crystal; space group; case; functional; lowest optical phonon at the zone centre (negative if imaginary) [cm⁻¹]
LuPd₂Ag; P4/mmm, No. 123; constrained to the ScPd₂Ag lattice; DFT-r2SCAN; 119.1